DFT results

formula & space group & functional & remark & bulk over shear modulus & longitudinal sound speed [km/s] & transverse sound speed [km/s] & mean sound speed [km/s] & Debye temperature [K] & minimum lattice thermal conductivity [W/(m K)] \\
\hline
ScYC & C2/m, No. 12 & r2SCAN+rVV10 & metallic, and in good metals electrons carry most of the heat & 1.86 & 5.62 & 3.15 & 3.50 & 383 & 0.89 \\
K2Cd(SeO3)2 & R-3m & r2SCAN & - & 2.24 & 4.40 & 2.33 & 2.60 & 307 & 0.79 \\
Ca2CuGa2 & C2/m & r2SCAN & metallic, and in good metals electrons carry most of the heat & 1.96 & 4.51 & 2.49 & 2.77 & 294 & 0.67 \\
NbS4I & C2/c, No. 15 & r2SCAN+rVV10 & metallic, and in good metals electrons carry most of the heat & 2.42 & 3.00 & 1.55 & 1.73 & 175 & 0.39 \\
C10H14Cd2Cl4CuN4O8 & P-1, No. 2 & r2SCAN+rVV10 & - & 2.66 & 3.65 & 1.83 & 2.05 & 267 & 0.78 \\
Pt3Ni3Sc2 & Pmmm, No. 47 & r2SCAN & metallic, and in good metals electrons carry most of the heat & 2.02 & 4.99 & 2.72 & 3.04 & 373 & 0.99 \\
CuRb2Br3 & Pnma, No. 62 & r2SCAN+rVV10 & - & 2.05 & 2.82 & 1.54 & 1.71 & 161 & 0.33 \\
Tm2CdS4 & Fd-3m & r2SCAN & - & 2.79 & 4.35 & 2.14 & 2.40 & 246 & 0.57 \\